Simulation summary

DFT-r2SCAN run on Ru [P63/mmc, hexagonal], ordered alloy with cadmium at a site fraction x = 1/16 on the ruthenium sublattice, neutral Ru15Cd cell of symmetry P-6m2, in tension along [0001], other stresses relaxed (remark: run without spin, though a magnetic state lies lower at the highest stress) finished: spacing of the Ru-Ru neighbours stretched most by the load at 12.5% strain in tension = 3.053 angstrom, spacing of the Ru-Ru neighbours stretched most by the load at 15% strain in tension = 3.139 angstrom, spacing of the Ru-Ru neighbours stretched most by the load at 17.5% strain in tension = 3.222 angstrom